Computed values

cubic Ti4CN3 in Pm-3m, #221, element: Ti by r2SCAN, harmonic -> single-axis r.m.s. atomic displacement √⟨u²⟩ of Ti at T = 298 K (r2SCAN meta-GGA) 0.056 angstrom